At the r2SCAN+U level, Fe10OF19 (Amm2) shows a field gradient Vzz (O) of -4.78 ×10²¹ V/m², a field gradient's asymmetry (O) of 0.39, a quadrupole coupling size (O) of 2.96 MHz and a highest NQR line (O) of 0.863 MHz.

At the DFT (r2SCAN) level, PdRh3Te6 (R3) shows a field gradient Vzz (Pd) of 0.63 ×10²¹ V/m², a field gradient's asymmetry (Pd) of 0.00, a quadrupole coupling size (Pd) of 10.0 MHz and a highest NQR line (Pd) of 3.01 MHz.

At the r2SCAN+rVV10 level, BaMg2Se3 (Immm) shows a field gradient Vzz (Ba) of 2.42 ×10²¹ V/m², a field gradient's asymmetry (Ba) of 0.44, a quadrupole coupling size (Ba) of 13.8 MHz, a highest NQR line (Ba) of 7.12 MHz, a field gradient Vzz (Mg) of -0.52 ×10²¹ V/m² and a field gradient's asymmetry (Mg) of 0.07.

According to DFT (r2SCAN), Y2Pd4AlSi3 (P-4m2) has a field gradient Vzz (Y) of 3.19 ×10²¹ V/m², a field gradient's asymmetry (Y) of 0.75, a field gradient Vzz (Al) of -1.63 ×10²¹ V/m², a field gradient's asymmetry (Al) of 0.00, a quadrupole coupling size (Al) of 5.77 MHz and a highest NQR line (Al) of 1.73 MHz.

At the r2SCAN+U level, Li2FeGeO4 (Pmn21) shows a field gradient Vzz (Ge) of -0.61 ×10²¹ V/m², a field gradient's asymmetry (Ge) of 0.98, a quadrupole coupling size (Ge) of 2.89 MHz and a highest NQR line (Ge) of 0.442 MHz.

According to DFT (r2SCAN), CdVO3Cl (Pnma) has a field gradient Vzz (Cd) of -2.22 ×10²¹ V/m², a field gradient's asymmetry (Cd) of 0.79, a field gradient Vzz (V) of 2.92 ×10²¹ V/m², a field gradient's asymmetry (V) of 0.49, a quadrupole coupling size (V) of 3.68 MHz and a highest NQR line (V) of 0.768 MHz.

At the DFT (r2SCAN) level, BaMgPd (Pnma) shows a field gradient Vzz (Ba) of 4.45 ×10²¹ V/m², a field gradient's asymmetry (Ba) of 0.03, a quadrupole coupling size (Ba) of 25.4 MHz, a highest NQR line (Ba) of 12.7 MHz, a field gradient Vzz (Mg) of 0.73 ×10²¹ V/m² and a field gradient's asymmetry (Mg) of 0.04.

According to DFT (r2SCAN), FeNiPdPt (I-4m2) has a field gradient Vzz (Pd) of 3.30 ×10²¹ V/m², a field gradient's asymmetry (Pd) of 0.00, a quadrupole coupling size (Pd) of 52.6 MHz and a highest NQR line (Pd) of 15.8 MHz.

At the r2SCAN+rVV10 level, K4La3YS8 (R-3m) shows a field gradient Vzz (La) of 6.29 ×10²¹ V/m², a field gradient's asymmetry (La) of 0.24, a quadrupole coupling size (La) of 31.3 MHz, a highest NQR line (La) of 6.68 MHz, a field gradient Vzz (Y) of 1.85 ×10²¹ V/m² and a field gradient's asymmetry (Y) of 0.00.

According to DFT (r2SCAN), Ba3YRhO6 (R-3c) has a field gradient Vzz (Rh) of 2.70 ×10²¹ V/m², a field gradient's asymmetry (Rh) of 0.00, a field gradient Vzz (O) of 8.20 ×10²¹ V/m², a field gradient's asymmetry (O) of 0.08, a quadrupole coupling size (O) of 5.08 MHz and a highest NQR line (O) of 1.52 MHz.

According to r2SCAN+rVV10, K2AgBi (Cmcm) has a field gradient Vzz (K) of -0.91 ×10²¹ V/m², a field gradient's asymmetry (K) of 0.64, a quadrupole coupling size (K) of 1.33 MHz, a highest NQR line (K) of 0.709 MHz, a field gradient Vzz (Ag) of -17.7 ×10²¹ V/m² and a field gradient's asymmetry (Ag) of 0.18.

According to DFT (r2SCAN), YNi2Ga (Pmma) has a field gradient Vzz (Y) of 3.28 ×10²¹ V/m², a field gradient's asymmetry (Y) of 0.00, a field gradient Vzz (Ga) of 5.85 ×10²¹ V/m², a field gradient's asymmetry (Ga) of 0.62, a quadrupole coupling size (Ga) of 24.2 MHz and a highest NQR line (Ga) of 12.8 MHz.